EAM (force field) run on TiAuAl (Immm) finished: mean atomic volume = 18.0 Å³ per atom